We ran DFT-r2SCAN on Cs10Mo6N15 in R-3c and found that its bulk modulus is 45 GPa. When Mg3 Te4 Zn1 in #215 is calculated with r2SCAN+rVV10, the bulk modulus is 41 GPa. We ran DFT-r2SCAN on Ba4 Sb1 Sn1 in #141 and found that its bulk modulus is 23 GPa. We ran DFT-r2SCAN on Ni1 Pd3 Si4 in #11 and found that its bulk modulus is 167 GPa. When Ag2 Cd1 Ge1 S3 Se1 in #8 is calculated with r2SCAN+rVV10, the bulk modulus is 58 GPa. Experiment gives BaCrO4 (Pnma) a bulk modulus of 53 GPa. When BaCrO4 in Pnma (no spin) is calculated with r2SCAN+U, the bulk modulus is 55 GPa. When ZnSiBi2 in P-4m2 is calculated with r2SCAN+rVV10, the bulk modulus is 49 GPa. When Al3 Ca1 Nd1 O7 in #35 is calculated with DFT-r2SCAN, the bulk modulus is 122 GPa. When Al5 Cu1 Zr2 in #55 is calculated with DFT-r2SCAN, the bulk modulus is 116 GPa. We ran DFT-r2SCAN on TiTa6Nb2 in P-3m1 and found that its bulk modulus is 185 GPa. We ran DFT-r2SCAN on Zn2SnSiN4 in Pmn21 and found that its bulk modulus is 174 GPa. We ran r2SCAN+rVV10 on La2 S5 Sn1 in #55 and found that its bulk modulus is 82 GPa. We ran DFT-r2SCAN on potassium lithium sulfate in #33 and found that its bulk modulus is 35 GPa. We ran DFT-r2SCAN on Al1 In1 Mn1 S4 in #82 and found that its bulk modulus is 39 GPa. We ran DFT-r2SCAN on Ga5 Mn4 Ru1 in #123 and found that its bulk modulus is 99 GPa. We ran DFT-r2SCAN on potassium trithiostannate in #2 and found that its bulk modulus is 17 GPa. When Hg2ZnTe3 in Cc is calculated with r2SCAN+rVV10, the bulk modulus is 46 GPa. When As2S5 in Fdd2 is calculated with r2SCAN+rVV10, the bulk modulus is 11 GPa. We ran DFT-r2SCAN on Al1 Ti4 Zn3 in #47 and found that its bulk modulus is 115 GPa. We ran r2SCAN+rVV10 on Na3 S8 Sn4 in #10 and found that its bulk modulus is 37 GPa. When In2 Sb4 Sn1 Zn1 in #121 is calculated with DFT-r2SCAN, the bulk modulus is 45 GPa. When Ge(TeO3)2 in P21/c is calculated with DFT-r2SCAN, the bulk modulus is 39 GPa. We ran DFT-r2SCAN on Sc4RhAl3 in Im-3m and found that its bulk modulus is 96 GPa. We ran DFT-r2SCAN on O8 Sn3 Sr2 in #12 and found that its bulk modulus is 114 GPa.